Simulation summary

ScGa2AlO6 (R-3), R-3 order with 100% unlike pairs by HSE03 (remark: doubtful: it includes the strain energy of another functional's geometry) => energy relative to the R3 order 13.35 meV/atom